Computed values

ordered InP0.2As0.6Sb0.2 in Cm, No. 8 | PBE+D3(BJ) | mean atomic volume: 29.4 Å³ per atom